compound & case & method & remark & Q$_{Bader}$ of Zr (ground state) [e] & Zr Bader charge (core-hole state, incl. hole charge) [e] \\
\hline
(-111)-oriented monoclinic ZrO$_2$ after surface hydroxylation (4.5 × 10¹⁴ OH/cm² in bridging sites) & surface Zr atom (bonded to 6 O; 1.4 Å below the adsorbate-free surface's top heavy atom) beside intact adsorbed SiMe3(NMe2), adsorbate coverage of 0.75 per nm² & r2SCAN on r2SCAN+rVV10 geometries & a bond of the surface opens & 2.64 & 2.68 \\